Calculated properties

formula; case; method; result
gaseous ZrCl4(thf)⁺; doublet, cation of: tetrachloro(tetrahydrofuran)zirconium; ωB97X-D3(BJ); "highest Hirshfeld atomic spin density on any Cl atom 0.53; Hirshfeld spin population on the tetrahydrofuran ligand 0.00"
gaseous ZrCl3(OAc)⁻; doublet, anion of: (acetato)trichlorozirconium; ωB97X-D3(BJ); "highest Hirshfeld atomic spin density on any Cl atom 0.07; Hirshfeld spin population on the acetato ligand 0.09"
gaseous SnCl3(OtBu)⁻; doublet, anion of: (tert-butoxo)trichlorotin; ωB97X-D3(BJ); "highest Hirshfeld atomic spin density on any Cl atom 0.21; Hirshfeld-integrated spin density ρ_s on the tert-butoxide group 0.06"
gaseous WCl5(SMe2); name: pentachloro(dimethyl sulfide)tungsten; ωB97X-D3(BJ); "highest Hirshfeld atomic spin density on any Cl atom 0.09; Hirshfeld spin population on the dimethyl sulfide ligand 0.02"